| Crystal | Method | E_f [eV/atom] |
|---|---|---|
| orthorhombic Ni2BaP4 | r2SCAN meta-GGA | -0.8 |